We ran r²SCAN+rVV10 on a surface Hf atom (bonded to 6 O; 1.1 Å below the surface's top heavy atom; one of 4 alike) of bare, unpassivated (001) surface of the monoclinic polymorph of HfO2 (remark: the surface is metastable, as it has a lower form) and found that its shortest bond length Hf-O is 1.99 Å and its longest bond length Hf-O is 2.52 Å.